{"compound": "(CH3)2NNH2* dissociating to N(CH3)2* + NH2* on Ir(111) carrying 1.9 preadsorbed (EtCp) per square nanometre", "system": "1.61 nm² cell", "method": "harmonic transition-state theory on RPBE//rev-vdW-DF2", "remark": "any barrier to entering the layer is left out; may be too fast, as any rise to the separated fragments isn't counted", "decadic logarithm of the reactive sticking coefficient at 300 °C in the absence of blocking by the layer": -8.3}
{"compound": "cleavage of SiHCl3* into SiCl3* + H* on a tetragonal MoSi2(112) slab terminated by Si and pre-covered by 1.8 C6H6 per nm²", "system": "1.65 nm² cell", "method": "harmonic transition-state theory on r²SCAN+rVV10//rev-vdW-DF2", "remark": "the same calculation in rev-vdW-DF2 missed its lab check on clean surfaces' barriers; any barrier to entering the layer is left out; only an estimate, as no saddle converged; may be too fast, as any rise to the separated fragments isn't counted", "decadic logarithm of the reactive sticking coefficient at 300 °C in the absence of blocking by the layer": -3.5}
{"compound": "the reaction SiHCl3* → SiHCl2* + Cl* on Si-terminated Mo3Si(110) precovered with 3.7 PF3 per nm²", "system": "1.35 nm² cell", "method": "harmonic transition-state theory on RPBE//rev-vdW-DF2", "remark": "a lower path, on which other bonds change too, may exist; any barrier to entering the layer is left out", "decadic logarithm of the reactive sticking coefficient at 300 °C in the absence of blocking by the layer": -18.0}
{"compound": "SiH4* dissociation to SiH3* + H* on F/Mo(321) with 10.8 F atoms/nm²", "system": "1.11 nm² cell", "method": "harmonic transition-state theory on r²SCAN+rVV10//rev-vdW-DF2", "remark": "the same calculation in rev-vdW-DF2 missed its lab check on clean surfaces' barriers; the saddle has no imaginary mode on a rigid slab; the layer rearranges into a higher form than its reference, and a lower one may exist", "decadic logarithm of the reactive sticking coefficient at 300 °C in the absence of blocking by the layer": 0.0}
{"compound": "H2O(ad) → OH(ad) + H(ad) on Cp/Rh(211) (Cp precoverage 1.7 × 10¹⁴ cm⁻²)", "system": "1.78 nm² cell", "method": "harmonic transition-state theory on r²SCAN+rVV10//rev-vdW-DF2", "remark": "the same calculation in rev-vdW-DF2 missed its lab check on clean surfaces' barriers; the search may have missed a lower arrangement of the layer; any barrier to entering the layer is left out; the slab's lower magnetic state isn't used", "decadic logarithm of the reactive sticking coefficient at 300 °C in the absence of blocking by the layer": -1.6}
{"compound": "the reaction CH3CH2I* → CH3CHI* + H* on Ru(0001) precovered with 5.9 Cl per nm²", "system": "1.02 nm² cell", "method": "harmonic transition-state theory on optB88-vdW//rev-vdW-DF2", "remark": "the same calculation in rev-vdW-DF2 missed its lab check on clean surfaces' barriers; the barrier may be too high, as the path starts above the reactants' lowest state; any barrier to entering the layer is left out", "decadic logarithm of the reactive sticking coefficient at 300 °C in the absence of blocking by the layer": -1.8}
{"compound": "the reaction Al(CH3CH(CH2)CH3)3* → Al(CH3CH(CH2)CH3)2* + CH3CH(CH2)CH3* on Al/Sc-terminated Al3Sc(111) precovered with 2.0 (MeCp) per nm²", "system": "2.03 nm² cell", "method": "harmonic transition-state theory on optB88-vdW//rev-vdW-DF2", "remark": "the same calculation in rev-vdW-DF2 missed its lab check on clean surfaces' barriers; the surface itself rearranges; any barrier to entering the layer is left out; may be too fast, as any rise to the separated fragments isn't counted", "decadic logarithm of the reactive sticking coefficient at 300 °C in the absence of blocking by the layer": 0.0}
{"compound": "reaction Co(acac)3* → Co(CH3C(O)CHC(CH2)O)(acac)2* + H* on Co/Si-terminated CoSi(100) precovered with 1.3 acac per nm²", "system": "1.56 nm² cell, acac: acetylacetonate", "method": "harmonic transition-state theory on RPBE//rev-vdW-DF2", "remark": "any barrier to entering the layer is left out; may be too fast, as any rise to the separated fragments isn't counted", "decadic logarithm of the reactive sticking coefficient at 300 °C in the absence of blocking by the layer": -42.4}
{"compound": "the reaction SiH3N(CH3)2* → N(CH3)2* + SiH3* on Si-terminated IrSi(011) (axes b < a < c) precovered with 5.1 F per nm²", "system": "1.57 nm² cell", "method": "harmonic transition-state theory on r²SCAN+rVV10//rev-vdW-DF2", "remark": "the same calculation in rev-vdW-DF2 missed its lab check on clean surfaces' barriers; the surface itself rearranges; any barrier to entering the layer is left out; only an estimate, as no saddle converged; may be too fast, as any rise to the separated fragments isn't counted", "decadic logarithm of the reactive sticking coefficient at 300 °C in the absence of blocking by the layer": -2.4}
{"compound": "AlI* → Al* + I* on Al/Co-terminated CoAl(110) with 6.6 O/nm² preadsorbed", "system": "0.91 nm² cell", "method": "harmonic transition-state theory on optB88-vdW//rev-vdW-DF2", "remark": "the same calculation in rev-vdW-DF2 missed its lab check on clean surfaces' barriers; any barrier to entering the layer is left out", "decadic logarithm of the reactive sticking coefficient at 300 °C in the absence of blocking by the layer": 0.0}
{"compound": "reaction RhCl(CO)2* → Rh(CO)2* + Cl* on Si-terminated MnP-type RhSi(011) (axes b < a < c) precovered with 7.6 CH3 per nm²", "system": "1.58 nm² cell", "method": "harmonic transition-state theory on rev-vdW-DF2", "remark": "this method missed its lab check on clean surfaces' barriers; the barrier may be too high, as the path starts above the reactants' lowest state; the layer rearranges into a higher form than its reference, and a lower one may exist; the search may have missed a lower arrangement of the layer; may be too fast, as any rise to the separated fragments isn't counted", "decadic logarithm of the reactive sticking coefficient at 300 °C in the absence of blocking by the layer": 0.0}
{"compound": "reaction SiCl4* → SiCl3* + Cl* on Si-terminated CoSi2(111) precovered with 1.8 PF3 per nm²", "system": "1.12 nm² cell", "method": "harmonic transition-state theory on RPBE//rev-vdW-DF2", "remark": "may be too fast, as any rise to the separated fragments isn't counted", "decadic logarithm of the reactive sticking coefficient at 300 °C in the absence of blocking by the layer": -19.9}